{"formula": "aqueous Si-O scission with NH3 as the etching species (Si(OH)3-OSi(OH)3 cluster for SiO2)", "case": "3 extra explicit H2O, [etchant] = 1 M, associative pathway", "xc": "ωB97M-V/SMD//B3LYP-D4", "remark": "this method missed its lab check", "electronic energy of the entrance-channel complex relative to the separated-reactant asymptote [kJ mol⁻¹]": -73.5, "TS1 electronic energy relative to the free reactants (Si-N bond forms) [kJ mol⁻¹]": -39.6, "ΔE_elec of the intermediate (adduct) vs. separated reactants [kJ mol⁻¹]": -61.7, "electronic energy of TS2 (Si-O bond cleavage) relative to the separated reactants [kJ mol⁻¹]": 15.1, "product complex (PC) electronic energy relative to infinitely separated reactants [kJ mol⁻¹]": -49.5}
{"formula": "splitting of GeH2(SiH3)-OH (SiGe model cluster) at the Ge–O bond by H2O2 (its O–O bond remaining unbroken) under aqueous conditions", "case": "3 extra explicit H2O, [etchant] = 1 M, associative pathway", "xc": "ωB97M-V/SMD//B3LYP-D4", "remark": "this method missed its lab check", "electronic energy of the entrance-channel complex relative to the separated-reactant asymptote [kJ mol⁻¹]": -32.9, "E_elec rel. to isolated reactants (TS1, Ge-O formation, 2 × H transfer) [kJ mol⁻¹]": 43.5, "ΔE_elec of the intermediate (adduct) vs. separated reactants [kJ mol⁻¹]": 43.0, "electronic energy at the second saddle point (breaking Ge···O bond, 2 transfers of H) with the separated reactants taken as zero [kJ mol⁻¹]": 43.6, "product complex (PC) electronic energy relative to infinitely separated reactants [kJ mol⁻¹]": -31.1}
{"formula": "the aqueous cleavage of the Si-Cl bond of Si(OSiH3)(OH)2-Cl (a cluster model of SiO2 with leftover Cl) by HF", "case": "3 further explicit waters, etchant at 1 mol/L, associative path", "xc": "ωB97M-V/SMD//B3LYP-D4", "remark": "this method missed its lab check", "electronic energy of the entrance-channel complex relative to the separated-reactant asymptote [kJ mol⁻¹]": -34.2, "E_elec rel. to isolated reactants (TS1, Si-F formation, 2 × H transfer) [kJ mol⁻¹]": -15.2, "ΔE_elec of the intermediate (adduct) vs. separated reactants [kJ mol⁻¹]": -54.1, "electronic energy of TS2 (Si-Cl bond cleavage) relative to the separated reactants [kJ mol⁻¹]": -52.3, "product complex (PC) electronic energy relative to infinitely separated reactants [kJ mol⁻¹]": -94.0}
{"formula": "splitting of the Si–O linkage of Si(NH2)2(OH)-OSiH3 (a molecular model of silicon oxynitride) by HF acting with the H3O⁺ cation in aqueous media", "case": "associative route in 1 M pre-associated etchant with 3 extra explicit solvent waters", "xc": "ωB97M-V/SMD//B3LYP-D4", "remark": "this method missed its lab check", "electronic energy of the entrance-channel complex relative to the separated-reactant asymptote [kJ mol⁻¹]": -89.8, "E_elec rel. to isolated reactants (TS1, Si-F formation, 2 × H transfer) [kJ mol⁻¹]": -88.3, "electronic energy of INT1 (adduct) relative to the isolated reactants [kJ mol⁻¹]": -148.5, "electronic energy of the transition state involving 2 hydrogen transfers (TS2) referenced to the infinitely separated reactants [kJ mol⁻¹]": -137.5, "electronic energy change on forming the second intermediate (an adduct) from the isolated reactants [kJ mol⁻¹]": -191.6, "electronic energy at the third saddle point (forming Si···O bond) with the separated reactants taken as zero [kJ mol⁻¹]": -170.2}